Calculated properties

LC-ωPBE-D3(BJ)/SMD//B3LYP-D4 predicts that the aqueous oxidation of the Si-Si bond of Si(BH3⁻)(SiH3)(OH)-SiH3 (a cluster model of silicon with boron) by peracetic acid (microsolvated by 3 additional waters, 1 mol/L etchant, concerted oxidation) (remark: this method missed its lab check) has a Gibbs free energy of activation from the separated reactants, 2 × Si–O formed, Si–Si and O–O broken, 2 H transferred, T = 25 °C of 110.7 kJ mol⁻¹. LC-ωPBE-D3(BJ)/SMD//B3LYP-D4 predicts that joint attack of aqueous HF and H₃O⁺ on cluster-modeled low-k organosilicate (Si(CH₃)₂(OH)-OSiH₃) with Si-O bond rupture (direct mechanism with no adduct intermediate, 3 additional explicit waters, preformed etchant complex at 1 mol/L) (remark: this method missed its lab check) has a G_rel of the TS (Si–F formation + Si–O scission + 2 H transfers, 25 °C, zero at isolated reactants) of 84.9 kJ mol⁻¹. r²SCAN-D4/SMD//B3LYP-D4 gives the Ge(GeH₃)(SiH₃)(OH)-GeH₃ SiGe cluster model with its Ge-Ge bond oxidized by peroxyacetic acid in aqueous solution (microsolvated by 3 additional waters, 1 mol/L etchant, concerted oxidation) (remark: this method missed its lab check) a ΔG‡ (separated-reactant reference), 2 Ge-O bonds form while Ge-Ge and O-O break and H transfers, 25 °C of 79.4 kJ mol⁻¹. ωB97M-V/C-PCM//B3LYP-D4 predicts that Si-Cl bond cleavage in Si(SiH₃)₃-Cl (cluster model of halogen-etched Si) by aqueous OH⁻ (etchant at 1 mol/L, no additional explicit waters, direct adduct-free path) (remark: this method missed its lab check; no saddle was found, so a constrained structure stands in for it; with so few waters the separated reactants lie too high, so the etchant seems too reactive) has an activation free energy with respect to the isolated reactants at 25 °C (Si–O formation with Si–Cl scission) of 16.4 kJ mol⁻¹. r²SCAN-D4/SMD//B3LYP-D4 gives the aqueous reaction of HF with the Si model cluster SiH₃-SiH₃ that cleaves its Si–Si bond (1 additional explicit water molecule(s), etchant 1 mol/L, direct mechanism without adduct) (remark: this method missed its lab check; a structure keeps a stray imaginary mode) a free-energy barrier from the separated reactants for Si–F bond formation and Si–Si bond cleavage with 2 hydrogen transfers at 25 °C of 145.3 kJ mol⁻¹. ωB97M-V/C-PCM//B3LYP-D4 predicts that the aqueous cleavage of the Si-Br bond of Si(SiH3)3-Br (a cluster model of silicon after a halogen's etch) by F⁻ (no further explicit waters, etchant at 1 mol/L, direct path with no adduct) (remark: this method missed its lab check; no saddle was found, so a constrained structure stands in for it; with so few waters the separated reactants lie too high, so the etchant seems too reactive) has an activation free energy with respect to the isolated reactants at 25 °C (Si–F formation with Si–Br scission) of 20.0 kJ mol⁻¹. PBE0-D3(BJ)/SMD//B3LYP-D4 gives OH⁻ attack on an Al(NH₂)₂(NH₃)-NHAl(NH₂)₂(NH₃) cluster representing AlN with Al–N bond rupture in aqueous medium (hydrolysis in 1 M etchant with 3 extra explicit solvent waters) (remark: this method missed its lab check; includes the metal's uptake of water; the metal may hold too few waters; forms with a further bridge, which can be much lower, were left out) a Gibbs free energy of activation for Al–N bond cleavage at 25 °C relative to the separated reactants of -76.3 kJ mol⁻¹ and a ΔG of the product complex vs. separated reactants (25 °C) of -107.6 kJ mol⁻¹. ωB97M-V/SMD//B3LYP-D4 gives the oxidation of the Ge–Ge bond in the Ge model cluster GeH(GeH₃)₂-GeH₃ by aqueous H₂O₂ (microsolvated by 3 additional waters, 1 mol/L etchant, concerted oxidation) (remark: this method missed its lab check) a Gibbs energy of the transition state relative to the separated reactants (2 Ge-O bonds form, Ge-Ge breaks and O-O breaks, 25 °C) of 175.2 kJ mol⁻¹.